DFT results

Crystal & Symmetry & System & Theory & Remark & Result \\
\hline
YCI & - & nanosheet & rSCAN & - & E_vac − E_F 4.51 eV \\
PtSeTe & P3m1, #156 & at p = 1.5 GPa & PBE+D3(BJ) & - & cell volume per atom 21.4 Å³/atom \\
V3TiO8 & P2/m, #10 & at p = 10 GPa & r2SCAN & - & lattice parameter a 4.483 Å; lattice constant b 2.841 Å; c-axis lattice parameter 9.040 Å; ρ 4.741 g cm⁻³; avg. NN distance r_NN 1.887 Å; distance from oxygen to the closest atom in its first coordination shell 1.855 Å \\
NiSrOTe & Cmcm, #63 & - & PBE & doubtful & D(E) averaged from about 0.2 eV below to about 0.2 eV above E_F 0.428 states/eV per atom \\
NiCo4Rh2 & Imm2, #44 & (100) plane strained biaxially by -2.4% & PBE & - & total magnetic moment per atom 1.10 μ_B/atom \\
VW2N3 & P-6, #174 & using the Ta2VN3 cell parameters & PBEsol & - & D(E) averaged from about 0.2 eV below to about 0.2 eV above E_F 0.805 states/eV per atom \\
Ta2LuYO8 & P2, #3 & - & PBEsol & - & lattice parameter a 5.065 Å; lattice constant b 5.380 Å; c-axis lattice parameter 5.243 Å; ρ 8.817 g cm⁻³; avg. NN distance r_NN 1.972 Å; ∠(a, c) of the conventional cell 96.49 degrees \\
HfSi2O6 & C222 & - & PBEsol & - & cell volume per atom 17.0 Å³/atom \\
scheelite WSrO4 & I41/a, #88 & uniaxial [001] strain of +3.6% & PBEsol & - & calculated energy gap 4.38 eV \\
Hf2YKO6 & P4/mmm, #123 & - & r2SCAN & - & lattice parameter a 4.044 Å; c-axis lattice parameter 8.164 Å; ρ 7.227 g cm⁻³; avg. NN distance r_NN 2.184 Å \\
MnLiAsO4 & I-4, #82 & - & PBE & - & total magnetic moment per atom 0.71 μ_B/atom \\
TiCa3O5 & I4/mcm, #140 & - & LDA+U & - & cell volume per atom 12.4 Å³/atom \\